| compound | space group | case | experimental value | method | result |
|---|---|---|---|---|---|
| SrBi | Cmcm, No. 63 | - | - | DFT (PBEsol) | lattice parameter a 4.804 angstrom; b 12.56 angstrom; lattice constant c 4.744 angstrom; D_calc 6.883 g/cm^3; average distance from each atom to its closest neighbor 3.400 angstrom; shortest center-to-vertex distance in the Sr coordination polyhedron 3.400 angstrom |
| hexagonal MnNiGe | P6₃/mmc, No. 194 | biaxial ε∥ = -3%, (0001) plane | unstrained MnNiGe (Ni2In type, P63/mmc): a = 4.066, c = 5.392 Å | DFT (PBE) | lattice parameter a 3.962 angstrom; lattice constant c 5.356 angstrom; D_calc 8.495 g/cm^3; average distance from each atom to its closest neighbor 2.409 angstrom; shortest center-to-vertex distance in the Ge coordination polyhedron 2.288 angstrom; longest Ge–X distance (X = first-shell neighbor) 2.678 angstrom |
| SnSi₅Ge₅C | Pm, No. 6 | uniaxially strained by +2% along [100] | - | DFT (PBEsol) | lattice parameter a 6.791 angstrom; b 3.796 angstrom; lattice constant c 9.493 angstrom; D_calc 4.304 g/cm^3; average distance from each atom to its closest neighbor 2.264 angstrom; shortest center-to-vertex distance in the Sn coordination polyhedron 2.224 angstrom |
| IrRh₂Sn | I4/mmm, No. 139 | - | - | r2SCAN meta-GGA | lattice parameter a 3.986 angstrom; lattice constant c 7.695 angstrom; D_calc 14.03 g/cm^3; average distance from each atom to its closest neighbor 2.770 angstrom; shortest center-to-vertex distance in the Rh coordination polyhedron 2.770 angstrom; longest Rh–X distance (X = first-shell neighbor) 2.819 angstrom |
| paraelectric hexagonal YMO | - | - | YMnO3 (hexagonal, P63cm): density 5.14 g/cm³ (single crystal) | DFT (PBE) | lattice parameter a 3.603 angstrom; lattice constant c 11.34 angstrom; D_calc 4.998 g/cm^3; average distance from each atom to its closest neighbor 2.004 angstrom; shortest center-to-vertex distance in the Mn coordination polyhedron 1.884 angstrom; longest Mn–X distance (X = first-shell neighbor) 2.080 angstrom |
| Rb4HCl3 | P4/mmm | - | - | DFT (PBEsol) | lattice parameter a 4.568 angstrom; lattice constant c 12.82 angstrom; D_calc 2.788 g/cm^3; average distance from each atom to its closest neighbor 3.153 angstrom; shortest center-to-vertex distance in the H coordination polyhedron 3.083 angstrom; longest H–X distance (X = first-shell neighbor) 3.230 angstrom |
| B2 CoAl | Pm-3m | at 3 GPa | CoAl (CsCl type, Pm-3m) at ambient pressure: a = 2.85 Å; CoAl (B2, Pm-3m) at ambient pressure: density 6.14 g/cm³ (from lattice parameters) | DFT (PBE) | lattice parameter a 2.836 angstrom; D_calc 6.257 g/cm^3; average distance from each atom to its closest neighbor 2.456 angstrom; shortest center-to-vertex distance in the Co coordination polyhedron 2.456 angstrom; longest Co–X distance (X = first-shell neighbor) 2.456 angstrom; ΔV/V -1.603 % |
| TiWC | P3m1 | - | - | DFT (PBEsol) | lattice parameter a 2.983 angstrom; lattice constant c 4.792 angstrom; D_calc 10.96 g/cm^3; average distance from each atom to its closest neighbor 2.104 angstrom |
| W2CrB2 | Pnnm | - | - | DFT (PBE) | lattice parameter a 7.263 angstrom; b 9.495 angstrom; lattice constant c 3.114 angstrom |
| Sr₂Ni₂O₅ | Pbam, No. 55 | - | - | PBE+U | lattice parameter a 5.538 angstrom; b 10.83 angstrom; lattice constant c 3.860 angstrom |
| Ta₂Cr₃Si | P6₃/mmc, No. 194 | - | - | DFT (PBE) | lattice parameter a 4.861 angstrom; lattice constant c 8.083 angstrom |
| Pd₆GeSi₂ | P6̄, No. 174 | biaxial ε∥ = -1.5%, (0001) plane | - | DFT (PBE) | lattice parameter a 6.524 angstrom; lattice constant c 3.583 angstrom; D_calc 9.646 g/cm^3; average distance from each atom to its closest neighbor 2.495 angstrom; shortest center-to-vertex distance in the Pd coordination polyhedron 2.442 angstrom; longest Pd–X distance (X = first-shell neighbor) 2.957 angstrom |